Compound & Space group & System & Functional & Remark & Result \\
\hline
gas-phase dissociation GeEt4⁺ → GeEt3 + C2H5⁺ & - & - & ωB97M-V//ωB97X-D3(BJ) & not checked against measurements & dissociation energy at 0 K 2.94 eV \\
W at the Mo(110)/TiN(111) coincidence interface with N-terminated TiN & - & A = 0.98 nm² per solute, coincidence lattice of 14:13 surface meshes, azimuthal rotation 0.8°, TiN strained by 0.2% and -2.7% & DFT (r2SCAN) & not checked against measurements; an idealized interface, with no sites tried inside the TiN; the fracture surfaces are metastable & free-surface segregation energy from a substitutional site in bulk Mo (negative if bound) (solute on the Mo fracture surface) 0.01 eV \\
N-vacancy defect near the interface between Si$_2$N$_2$O and Si(001) & - & d = 0.4 Å into Si from interface 2, 3 bonded Si neighbours & hybrid DFT (HSE06) & one site in one model; the carrier is trapped on other atoms nearby; this method missed its lab check & isotropic Si-29 hyperfine coupling of the atom with the most spin (charge state +2) -897.5 MHz \\
Ir(111) + 15.7 H/nm² (adsorbed on the bare surface) & - & 0.76 nm² surface cell & r2SCAN+rVV10 & - & mean Bader charge before the modification (surface Ir bonded to 2 H of the added atoms) -0.07 e; mean Bader charge after the modification (surface Ir bonded to 2 H of the added atoms) 0.06 e; mean length of the intact back bonds to Ir before the modification (surface Ir bonded to 2 H of the added atoms) 2.699 Å; mean length of the intact back bonds to Ir after the modification (surface Ir bonded to 2 H of the added atoms) 2.714 Å \\
gas-phase reaction SnH3(NEtMe) → SnH2(NEtMe) + H & - & - & a collision-limit estimate on r2SCAN-D4//PBE0-D3(BJ) & not checked against measurements & log10 of an upper bound on the high-pressure rate constant in s⁻¹ (200 °C) -13.8; log10 of an upper bound on the high-pressure rate constant in s⁻¹ (300 °C) -8.4; log10 of an upper bound on the high-pressure rate constant in s⁻¹ (400 °C) -4.7 \\
AlN & P6$_3$mc & ordered alloy with boron at a site fraction x = 1/8 on the aluminum sublattice, wurtzite phase, neutral Al$_7$BN$_8$ cell with P3m1 symmetry, under uniaxial tensile stress in the [0001] direction & DFT (r2SCAN) & - & transverse strain (along [2-1-10], at 1% tensile strain) -0.2 %; transverse strain (along [2-1-10], at 2.5% tensile strain) -0.4 %; transverse strain (along [2-1-10], at 5% tensile strain) -0.8 %; transverse strain (along [2-1-10], at 6.2% tensile strain) -1.0 %; transverse strain (along [2-1-10], at 7.5% tensile strain) -1.1 %; transverse strain (along [2-1-10], at 8.1% tensile strain) -1.2 % \\
amorphous InGaZnO4 of low density (5.24 g/cm³) & - & O atom (bonded to 2 Ga and 1 Zn; 2.72 Å from the defect) at interstitial H (charge +1; as a hydroxyl; nearest metals In at 2.6 Å, In at 2.7 Å, Ga at 3.0 Å, Ga at 3.1 Å and Zn at 3.1 Å) & DFT (r2SCAN) & such values missed their lab check; a learned potential made the glass & quadrupole coupling C_Q of ¹⁷O 4.71 MHz; field-gradient asymmetry η 0.47 \\
an isolated pair of neutral Kr and Pb atoms & - & lowest electronic state found, head-on collision, by centre-of-mass energy & scalar-relativistic Hartree-Fock & not checked against measurements; lacks spin-orbit coupling, which matters here & distance of closest approach (at 1 eV) 2.620 Å; distance of closest approach (at 3 eV) 2.285 Å; distance of closest approach (at 10 eV) 1.918 Å; distance of closest approach (at 30 eV) 1.592 Å; distance of closest approach (at 100 eV) 1.252 Å \\